First-principles data

## In$_3$AlN$_2$P$_2$ (Amm2), neutral vacancy on the Al sublattice, 32-atom cell, μ$_i$ = μ$_i$(pure element)
SevenNet-l3i5 (machine-learned potential) results
defect formation energy: 3.53 eV

## ordered Sn$_{0.25}$Si$_{0.75}$ (P1), neutral vacancy on the Sn sublattice (site 1 of 2), supercell of 32 atoms, under tin-rich conditions
DFT-PBEsol results
defect formation energy: 2.97 eV

## CuInW2O8 (P2), neutral W interstitial, 24-atom cell
DFT-PBEsol results
remark: doubtful: the moment doesn't fit the electron count, so bands are partly filled on this k-mesh
net μ$_{spin}$ per cell: 1.332 Bohr magnetons
maximum local spin moment: 0.395 Bohr magnetons

## MgBeCd$_2$Te$_4$ (Cm), neutral vacancy on the Te sublattice (site 1 of 4), 48-atom cell, μ$_i$ = μ$_i$(pure element)
DFT-HSE06 results
remark: doubtful: it includes the strain energy of another functional's geometry
defect formation energy: 3.30 eV